At the r2SCANh level, BaCu$_4$S$_4$ in #164 shows a net magnetic moment μ of 0.00 μ_B/atom.
According to DFT-r2SCAN, Ti$_3$NbN$_4$ in #221 has a net magnetic moment μ of 0.00 μ_B/atom.